amorphous InGaZnO4 (cooled at 3 K/ps), Ga atom (with a share of the trapped electrons; neighbours O at 1.93, 2.03, 2.03 and 2.07 Å; nearest metal Ga at 2.60 Å; 1.21 Å from the defect) at an O vacancy holding one H (charge -1; as H on metal; the missing O was bonded to 1 In, 1 Ga and 2 Zn; nearest metals Ga at 1.2 Å, Ga at 1.7 Å, Ga at 2.8 Å, Zn at 3.0 Å and In at 3.3 Å) by HSE06 ΔSCF on r²SCAN geometries (remark: not checked against measurements; a learned potential made the glass; it may ionize in a larger cell; metals trap two of the electrons, and in HSE06 such forms are almost never as stable as charge +1; without the cell's charged background, about 0.2 eV higher per unit of positive charge) → EB(Ga 2p) − ⟨EB(Ga 2p, defect-free film)⟩ -0.49 eV